Computed values

Task: estimate the PBEsol result for the (11-20) surface of CoNiGeSi3 (space group R3m) (3.8 Å thick film).
Answer: surface energy 1.54 J/m2

Q: What does PET-OMat-S (machine-learned potential) give for the (11-20) surface of CuZnSSe (space group P3m1) (3.8 Å thick film)?
A: The surface energy is 0.33 J/m2.

Task: estimate the HSE06 result for the V_Bi (q = 0) defect in half-Heusler LiMgBi (space group F-43m) (24-atom simulation cell) (remark: doubtful: the moment doesn't fit the electron count, so bands are partly filled on this k-mesh).
Answer: calculated gap between filled and empty levels 0.000 eV, net spin moment of the cell 0.750 μB and largest spin moment on one atom 0.024 μB

Q: What does AM05 give for tetragonal scheelite BiVO4 (space group I41/a)?
A: The calculated band gap is 2.10 eV.

Q: What does HSE06 give for Pb6SeTe5 (space group P-3m1)?
A: The calculated widest gap near the Fermi level is 1.133 eV and the calculated gap between filled and empty levels is 1.133 eV.

Task: estimate the PET-MAD-S 1.6 (machine-learned potential) result for Li2LuBiS4 (space group C2/m).
Answer: bulk modulus 47 GPa

Q: What does r2SCAN give for a (001) thin film of ordered W0.5Mo0.5 (thickness ≈ 9 Å, indexed as {110} in the underlying cubic cell, Ru substituted for the outermost Mo)?
A: The work function is 4.75 eV.

Task: estimate the PBEsol result for the (010) surface of OsSe2 (space group Pnnm) (8.9 Å film).
Answer: work function 4.90 eV

Q: What does PBEsol give for the Ta_Nb defect in TiNbN2 (space group I41/amd) (with 25% tantalum)?
A: The density of states within about 0.4 eV of the Fermi level is 0.452 states/eV per atom.

Q: What does PBE give for the V_Cd (q = 0) defect in sphalerite-type CdSe (32-atom simulation cell) (remark: doubtful: the moment doesn't fit the electron count, so bands are partly filled on this k-mesh)?
A: The net spin moment of the cell is 0.783 μB and the largest spin moment on one atom is 0.071 μB.

Q: What does PBE give for the (110) surface of BeZnSe2 (space group I-42d) (3.9 Å thick film)?
A: The calculated smallest direct gap is 3.095 eV.

Task: estimate the PBEsol result for the V_As (q = 0) defect (site 4 of 6) in Ga4ScAlAs6 (space group Cm) (36-atom simulation cell).
Answer: calculated widest gap near the Fermi level 0.211 eV and calculated gap between filled and empty levels 0.000 eV

Task: estimate the PBEsol result for Ge3Si3N8 (space group R3).
Answer: lattice constant a 9.372 Å and lattice constant c 5.759 Å

In the lab, Mg0.5Zn0.5O (alloy) shows a band gap of 4.5 eV (film, metastable solid solution).
Task: estimate the HSE06@PBE result for ordered Mg0.5Zn0.5O (space group R3m).
Answer: calculated widest gap near the Fermi level 3.481 eV and calculated gap between filled and empty levels 3.481 eV

Q: What does PBE give for the (010) surface of HfVSi4 (space group Amm2) (8.9 Å film)?
A: The mean distance to the nearest neighbour is 2.490 Å, the distance between the film's outermost nuclei is 7.556 Å and the shortest distance between two atoms is 2.365 Å.

In experiments on HgTe (F-43m), the electron affinity is 5.5 eV.
Q: What does HSE06@PBE give for the (10-10) surface of HgTe (space group P3221) (17.8 Å film)?
A: The electron affinity is 4.05 eV.